| crystal | symmetry | case | theory | remark | E_surf [J/m²] |
|---|---|---|---|---|---|
| AuSbTe(111) surface | C2/c | - | r2SCAN+rVV10 | - | 0.5 |
| NiSi3P4(103) surface | I-42m | spin-unpolarized | DFT-r2SCAN | - | 1.0 |
| Ba2NF(0001) surface | R-3m | - | DFT-r2SCAN | - | 0.4 |
| CdGa4As4Se(11-23) surface | R3m | - | DFT-r2SCAN | may be polar | 0.8 |
| Cu2HgSnTe3S(100) surface | Cm | - | r2SCAN+rVV10 | - | 0.5 |
| NaLaPb2(211) surface | P4/mmm | - | DFT-r2SCAN | - | 0.6 |
| Sc2Te | Pnma | (101) surface | DFT-r2SCAN | - | 1.0 |
| Li4Ti11O24 | P1 | (101) surface | DFT-r2SCAN | - | 0.6 |
| ScTi2O5(310) surface | C2/c | - | DFT-r2SCAN | - | 1.2 |
| TiNbTc2(221) surface | Fm-3m | - | DFT-r2SCAN | - | 3.1 |
| Cu8TiSn3S12(001) surface | P1 | - | DFT-r2SCAN | may be polar | 0.3 |
| La3Zn11 | Immm | (031) surface | r2SCAN+rVV10 | - | 1.3 |
| Ho6TlGa2(121) surface | Immm | - | DFT-r2SCAN | - | 1.2 |
| Rh3SnB(210) surface | Pm-3m | - | DFT-r2SCAN | - | 1.6 |
| Mg16Hf7TaO32 | C2/m | (001) surface | DFT-r2SCAN | - | 0.8 |
| Ba4CaZnSi8B4O28 | Cm | (11-1) surface | DFT-r2SCAN | - | 1.0 |
| MnP-type palladium monogermanide(111) surface | Pnma | - | RPBE | - | 0.8 |
| MgGaVO4(001) surface | P4122 | - | r2SCAN+U | may be polar | 1.5 |
| NbMoS4(001) surface | Pm | - | rev-vdW-DF2 | - | 0.2 |
| antiperovskite Sc3AlC(100) surface | - | - | DFT-PBEsol | - | 1.6 |
| Zr2CuSi2(20-1) surface | C2/m | - | DFT-r2SCAN | - | 2.0 |
| beta-magnesium silver antimonide(113) surface | P4/nmm | - | DFT-r2SCAN | perhaps lowered by a distortion | 0.5 |
| La3ZnO6 | Cmc21 | (221) surface | DFT-r2SCAN | - | 0.6 |
| ordered Hf2.5Zr0.5N2(401) surface | C2/m | - | DFT-r2SCAN | - | 2.2 |
| nickel selenate (NiSeO4) | Cmcm | (112) surface plane | r2SCAN+U+rVV10 | - | 0.8 |
| Zr4Sn2CN(102) surface | Pmma | - | DFT-r2SCAN | - | 1.6 |
| KSmSe2(10-17) surface | R-3m | - | r2SCAN+rVV10 | - | 0.6 |
| MgZr2(0001) surface | R-3m | - | r2SCAN+rVV10 | - | 1.4 |
| Tl2Hg3Te4 | C2/c | (10-1) surface | r2SCAN+rVV10 | - | 0.3 |
| Sr3MnN3(20-21) surface | P63/m | - | DFT-r2SCAN | - | 0.8 |
| MnCd12As23(010) surface | P1 | - | r2SCAN+rVV10 | - | 0.6 |
| Ag2ZnSnTe4(101) surface | I-4 | same orientation, cut at a different position | r2SCAN+rVV10 | - | 0.4 |